Computed values

At the HSE06 on r²SCAN geometries level, an O atom (bonded to 1 In, 2 Ga and 1 Zn; 3.14 Å from the defect) at interstitial H (charge -1; as a hydroxyl; nearest metals Ga at 2.4 Å, Ga at 2.4 Å, In at 2.6 Å, In at 2.7 Å and In at 2.9 Å) in amorphous InGaZnO4 (cooled at 3 K/ps) (remark: such values missed their lab check; a learned potential made the glass; metals trap two of the electrons, and in HSE06 such forms are almost never as stable as charge +1) shows a ¹⁷O quadrupole coupling constant (C_Q) of 3.41 MHz.